Si4Ge3Sn in P3m1
functional: HSEsol
theoretical widest DOS gap near the Fermi level EF: 0.475 eV
theoretical highest occupied to lowest unoccupied eigenvalue gap: 0.475 eV

SnSi3C4 in R3m, point defect P_C (site 1 of 2), ε_biaxial = -0.5%, strain plane (111) in the ordered-cell basis, doping level 1/16
functional: WC
theoretical widest DOS gap near the Fermi level EF: 1.169 eV
theoretical highest occupied to lowest unoccupied eigenvalue gap: 0.000 eV